According to r2SCAN, Al6 Cu1 Li3 Ni2 Zr6 (P-6, #174) has a volume of 17 Å³/atom.